First-principles data

crystal  symmetry  case  method  remark  result
Al₂NP  R3m, no. 160  neutral V_P center, (0001) biaxial strain ε = +0.75% (indexed on the ordered crystal's axes), 28 atoms per cell  PBEsol+D3(BJ)  -  total spin moment ms of the cell 0.926 μB; maximum local spin moment 0.333 μB
CoNi3Si8  Pm-3m  neutral Si-on-Ni antisite, 24-atom cell  MS2  -  mean density of states in a window of roughly ±0.4 eV centred on EF 0.256 states/eV per atom
WMoSSe3  Cm  -  optB88-vdW  doubtful  electron band mass 0.61 m_0
Si₂GeN₄  P2₁/m, no. 11  -  revPBE  -  calculated Eg (direct) 4.072 eV
Ga₄Al₃As₇  P1, no. 1  Si_As center (site 6 of 7), substitution level 1/14  PET-OMat-S (machine-learned potential)  -  ΔE_sub 1.56 eV
BaMn₂As₂  I4/mmm, no. 139  (101) face, film thickness 3.7 Å  AM05  not the ground state  total magnetic moment per atom 1.35 Bohr magnetons per atom
NiCo2Si6  P-3m1  (11-20) surface, 7.5 Å film  DFT (r2SCAN)  -  surface energy σ 1.82 J/m2
PdSeS  P2₁/c, no. 14  (010) face, film thickness 11.4 Å  DFT-PBEsol  -  ⟨dNN⟩ 2.266 Å; geometric slab thickness excluding atomic radii 10.57 Å; minimum atomic pair distance r_min 2.080 Å
K₂NiO₂  I4/mmm, no. 139  neutral V_K center, 25-atom supercell at -1% (001) epitaxial strain  DFT-PBEsol  -  total spin moment ms of the cell 11 μB; maximum local spin moment 1.282 μB
NaTh3  Pm-3m  (111) surface, 14.3 Å film  DFT (r2SCAN)  -  surface energy σ 0.84 J/m2
NiAl3  C2/m  -  PET-OMat-S (machine-learned potential)  -  atomic volume 14.1 Å3/atom
HfNiGe₂  Pmn2₁, no. 31  (100) face, film thickness 7.8 Å  DFT-PBEsol  -  calculated band gap 0.00 eV
Ta₂Ti₂PN₃  I4/mmm, no. 139  -  PBE+rVV10L  doubtful: it includes the strain energy of another functional's geometry  ΔEf -0.98 eV per atom
L12 Ag₃In  -  (111) face, film thickness 9.8 Å  DFT-PBE  -  ⟨dNN⟩ 2.968 Å; geometric slab thickness excluding atomic radii 7.910 Å; minimum atomic pair distance r_min 2.956 Å
ordered Sn₀.₅Ge₀.₂₅Si₀.₂₅  C2/m, no. 12  (001) face, slab thickness 22.5 Å, H-passivated  DFT-PBE  -  VBM depth below vacuum 4.31 eV
ScBiSb₂Se₃Te₃  Pm, no. 6  -  PBE+D3(BJ)  -  mean interlayer distance 9.785 Å